When triclinic RbKH₂S₂O₆ (space group No. 2) ((2,2) superlattice) is calculated with DFT (LDA), the CBM effective mass is 1.37 m_0.
When tetragonal Y₂BiO₂ (space group No. 139) is calculated with DFT (r2SCAN) (remark: doubtful), the refractive index at a wavelength of 589 nm is 0.935 and the Im(ñ) at 589 nm is 0.229.
When CoAgCu4 (space group C2/m) (2 + 2 superlattice) is calculated with DFT (PBEsol), the atomic volume is 12.2 Å³ per atom.
We ran DFT (PBEsol) on orthorhombic TiNbFe₃Pt₃ (space group No. 47) ((2,2) superlattice) and found that its magnetic moment is 0.58 μB/atom.
We ran DFT (r2SCAN) on Sr3Ca3Zn2 (space group Pmmm) (1 + 1 superlattice) and found that its electronic density of states near the Fermi level (within about 0.4 eV) is 0.903 states/eV per atom.
When La2AgAuIn6 (space group P4mm) (2 + 2 superlattice) is calculated with DFT (PBEsol) (remark: doubtful: differences from other cells or methods may come from unequal k-meshes, smearings or other settings), the electronic density of states near the Fermi level (within about 0.4 eV) is 0.354 states/eV per atom.
We ran MACE-MPA-0 (machine-learned potential) on orthorhombic Co₂ZrSiGe (space group No. 67) ((2,2) superlattice) and found that its Hill shear modulus is 88.94 GPa, its Young's modulus (Voigt–Reuss–Hill average) is 230.5 GPa, its ν_H is 0.296, its longitudinal acoustic velocity (polycrystalline average) is 6.488 km/s, its polycrystalline transverse sound velocity is 3.494 km/s and its Debye temperature from elastic constants is 480.4 K.
When monoclinic CuRu₄ (space group No. 12) is calculated with DFT (PBEsol), the atomic volume is 13.1 Å³ per atom.
When tetragonal FeCo₄ZnGa₂ (space group No. 123) is calculated with DFT (LDA), the single-crystal elastic constant C13 is 192.6 GPa, the single-crystal elastic constant C33 is 292.4 GPa, the single-crystal elastic constant C44 is 148.8 GPa, the maximum zone-centre phonon frequency ω_max of the modelled cell is 311.7 cm-1, the largest local magnetic moment (spin contribution) is 2.646 μB and the MCA energy (positive for easy-axis anisotropy) is 0.004 meV/atom.
When monoclinic Pb₂CdSnS₄ (space group No. 10) is calculated with MACE-MPA-0 (machine-learned potential), the Hill shear modulus is 20.40 GPa, the Young's modulus (Voigt–Reuss–Hill average) is 54.25 GPa, the maximum zone-centre phonon frequency ω_max of the modelled cell is 240.4 cm-1, the ν_H is 0.330, the longitudinal acoustic velocity (polycrystalline average) is 3.524 km/s and the polycrystalline transverse sound velocity is 1.776 km/s.
We ran r2SCAN+rVV10 on trigonal GeIBr (space group No. 164) ((2,2) superlattice) and found that its atomic volume is 32.2 Å³ per atom.
We ran DFT (r2SCAN) on orthorhombic TiWSi₂O₈ (space group No. 25) ((2,2) superlattice) and found that its magnetic moment is 0.01 μB/atom.
We ran DFT (r2SCAN) on trigonal Ni₄BC (space group No. 164) ((2,2) superlattice) and found that its theoretical density is 7.814 g/cm³, its ⟨d_NN⟩ is 1.958 Å, its lattice constant a is 2.641 Å, its unit cell dimension c is 18.13 Å, its mean B–neighbor distance (6 nearest neighbors) is 1.995 Å and its mean C–neighbor distance (6 nearest neighbors) is 1.923 Å.
When tetragonal PtMn₂Ni₂ (space group No. 83) ((1,1) superlattice) is calculated with PBEsol+SOC, the electronic density of states near the Fermi level (within about 0.4 eV) is 0.885 states/eV per atom, the largest local magnetic moment (spin contribution) is 3.469 μB and the largest absolute orbital contribution to an atom's magnetic moment is 0.040 μB.
We ran DFT (PBEsol) on orthorhombic MnCu (space group No. 47) ((1,1) superlattice) and found that its atomic volume is 11.3 Å³ per atom.
We ran HISS on an atomically thin sheet of SnZnS₂ (bilayer, one layer rotated by 180°, S at the hollow site) (remark: doubtful) and found that its E_vac − E_F is 3.20 eV.
When hexagonal CrCoGe (space group No. 194) is calculated with DFT (LDA), the electronic density of states near the Fermi level (within about 0.4 eV) is 1.159 states/eV per atom, the near-E_F spin polarization is 25.86 % and the largest local magnetic moment (spin contribution) is 1.199 μB.
When tetragonal Ta₂WFe (space group No. 123) is calculated with DFT (LDA), the atomic volume is 14.9 Å³ per atom.
When ReSSe (space group F-43m) is calculated with DFT (PBEsol), the hole effective mass (harmonic mean over directions) is 0.522 m_0.
We ran DFT (r2SCAN) on orthorhombic Al₄N₂PAs (space group No. 38) and found that its electronic density of states near the Fermi level (within about 0.4 eV) is 0.099 states/eV per atom.
We ran hybrid DFT (HSE06) on orthorhombic Cd₂SiGeN₄ (space group No. 17) ((2,2) superlattice) and found that its theoretical density is 6.399 g/cm³, its ⟨d_NN⟩ is 1.906 Å, its lattice constant a is 4.853 Å, its b lattice parameter is 8.422 Å, its unit cell dimension c is 4.846 Å and its mean Si–neighbor distance (4 nearest neighbors) is 1.752 Å.
When rhombohedral Mg₄Co₂Zn₃Cd₃ (space group No. 166) ((1,1) superlattice) is calculated with MACE-MPA-0 (machine-learned potential), the single-crystal elastic constant C44 is 35.91 GPa, the ν_H is 0.294, the longitudinal acoustic velocity (polycrystalline average) is 4.497 km/s, the polycrystalline transverse sound velocity is 2.429 km/s and the Debye temperature from elastic constants is 308.0 K.
When an atomically thin sheet of Sb₂S₂Te (two monolayers in the same orientation, sulfur above antimony) is calculated with HSE06+D3, the ionization energy is 6.20 eV.
When tetragonal CdHgSe₂ (space group No. 123) ((1,1) superlattice) is calculated with DFT (PBEsol), the atomic volume is 22.6 Å³ per atom.